Q: What does DFT-r2SCAN give for Na on Si's site in TaSi2 (P6222)?
A: The Bader charge of Na is 0.72 e, the magnetic moment of Na is 0.0 μB, the relaxation volume is 8.1 Å³, the shortest Na-Si distance is 2.62 Å and the shortest Na-Ta distance is 2.72 Å.

Q: What does PBEsol ΔSCF on r2SCAN+rVV10 geometries give for an S atom (in CH3S; bonded to C, and to 3 Mo of the surface) of reacted MeSH (split into CH3S (on Mo) and H (on Mo)) on Mo(110) (clean surface) (surface concentration Γ = 0.89 nm⁻²) (remark: not checked against measurements; other products may be lower)?
A: The core-level S 2p3/2 binding-energy shift (relative to S bonded to H and C in gaseous MeSH, after adding the adsorbate-free surface's work function) is -1.81 eV.

Q: What does HSE06 on r2SCAN geometries give for a Ga atom (bonded to 4 O; 3.79 Å from the defect) at an O vacancy holding one H (charge +1; as H on metal; the missing O was bonded to 2 Ga and 2 Zn; nearest metals Ga at 1.8 Å, Zn at 2.0 Å, Ga at 2.5 Å, Zn at 2.7 Å and Zn at 2.9 Å) in amorphous GaZnO_x (Ga/Zn = 1/1) (remark: such values missed their lab check; a learned potential made the glass; the sign means little, as η is near 1)?
A: The quadrupole coupling C_Q of ⁷¹Ga is 11.6 MHz.

Task: estimate the PBEsol on rescaled r2SCAN geometries result for an additional O atom in a-Ta4N (mean of the supercells, without zero-point correction) (remark: not checked against measurements; for H in metallic glasses such barriers are mostly above the measured ones; a learned potential made the glass).
Answer: activation energy of permeation (per atom, from triplet O2 gas) -2.25 eV

Q: What does DFT-PBEsol give for the Nb_Al defect in AlRu (Pm-3m, No. 221) (remark: not checked against measurements)?
A: The formation energy relative to that of Nb's most stable site (extreme Ru-rich limit, where a native defect costs no energy) is 0.00 eV, the formation energy relative to that of Nb's most stable site (extreme Al-rich limit, where a native defect costs no energy) is 0.00 eV and the formation energy relative to that of Nb's most stable site (chemical potentials midway between their two extremes) is 0.00 eV.

Q: What does ωB97M(2) with measured sublimation enthalpies and rev-vdW-DF2's formation energy of the solid give for the reaction Co(acac)2(g) + 2 SiH4(g) → CoSi2(s) + CH3CHCHC(CH3)O(g) + CH3CCH(g) + HCHO(g) + CO(g) + 3 H2(g) + H2O(g) (acac: acetylacetonate) (remark: the same calculation in ωB97M-V missed its lab check)?
A: The reaction enthalpy at 298 K is 1.83 eV.

Q: What does r2SCAN on HSE06 geometries give for an O_C-F_i pair in 4H-CSi (P63mc, No. 186) (4H polytype, charge 0, spin 1/2, on the quasi-cubic site of C, about Cs symmetry, nucleus: O with 2 Si at 1.63 Å, part of the defect, 2.94 Å from the atom with the most spin)?
A: The quadrupole coupling eQVzz/h of ¹⁷O is -5.85 MHz and the net spin on the atom (in its Voronoi cell) is 0.011 electrons.

Task: estimate the r2SCAN with a full core hole result for an O atom (of a hydroxyl; neighbours In at 2.19 Å (which has 5 O), In at 2.48 Å (6 O), In at 2.56 Å (6 O); H at 0.969 Å; 0.97 Å from the defect) at interstitial H (charge +1; as a hydroxyl; nearest metals Zn at 2.3 Å, Zn at 2.5 Å, In at 2.6 Å, Zn at 2.9 Å and In at 2.9 Å) in amorphous In-Zn oxide (In:Zn = 1:1) (remark: such values missed their lab check; a learned potential made the glass).
Answer: shift of the onset of the O K-edge absorption (relative to the same atom without the defect) 1.92 eV and shift of the centroid of the O K-edge absorption (relative to the same atom without the defect) 1.19 eV

Task: estimate the ωB97M-V/SMD//B3LYP-D4 result for the third intermediate in the aqueous cleavage of the Si-O bond of SiF3-OSi(OSiH3)3 (a cluster model of SiO2) by acid hydrolysis with H3O⁺ (3 further explicit waters, etchant at 1 mol/L, associative path; at this point: adduct).
Answer: Si-O Wiberg bond order (bond to the leaving group) 0.43, intrinsic atomic orbital charge on the central Si 2.04 e and intrinsic atomic orbital charge on the leaving O -0.88 e

Task: estimate the rev-vdW-DF2 with HSE06 band edges result for the O_As defect in AsIn (atoms exchanged with reservoirs of the pure elements) (remark: not checked against measurements).
Answer: formation energy with Fermi level in mid gap -1.28 eV and most stable charge with Fermi level in mid gap 1 e

Task: estimate the PBE0-D3(BJ) result for the gas-phase reaction RuCp(allyl)(CO) → RuCp(CO) + allyl (remark: not checked against measurements).
Answer: bond dissociation enthalpy at 298 K 348.5 kJ/mol and reaction entropy at 298 K and 1 bar 208 J/(mol K)

Q: What does DFT-r2SCAN give for the Zn_i defect in c-BN (remark: may be far off, from a poor partition)?
A: The Bader charge of the Zn atom (defect charge +2) is 1.16 e.

Q: What does PBE0-D3(BJ) give for the gas-phase reaction Nb((CH3)3CN)(N(CH3)2)3 → Nb((CH3)3CN)(CH3NCH2)(N(CH3)2) + HN(CH3)2 (remark: not checked against measurements)?
A: The reaction enthalpy at 298 K is 227.1 kJ/mol and the reaction entropy at 298 K and 1 bar is 168 J/(mol K).

Q: What does PBEsol ΔSCF on r2SCAN+rVV10 geometries give for a C atom (bonded to H and 2 O, and to O of the surface) of intact adsorbed HCOOH on bare monoclinic ZrO2(-111) (coverage 0.75 per nm²) (remark: its lab check passed, but had no case like this; at best metastable, as a reacted form is lower)?
A: The core-level C 1s binding energy (from the vacuum level of the adsorbate-free surface, calibrated to one measured line) is 294.33 eV.

Task: estimate the RPBE result for a single Si vacancy at the Si-terminated (021) surface of C49 HfSi2 (surface reconstructed within the as-cleaved cell, lowest-energy structure found) (remark: the same calculation in r2SCAN missed its lab check on pure metals' adatoms; a lower path may exist; uses lower magnetic states in which it wasn't relaxed).
Answer: migration barrier (across [100]) 1.80 eV and activation energy of diffusion, formation plus migration (across [100], stoichiometric crystal at 300 °C) 2.81 eV

Task: estimate the r2SCAN-D4//ωB97X-D3(BJ) result for the gas-phase dissociative electron attachment e⁻ + WO(NMe2) → WO + NMe2⁻ (remark: not checked against measurements; a ground state's spin is unsure).
Answer: thermochemical threshold energy at 0 K 3.47 eV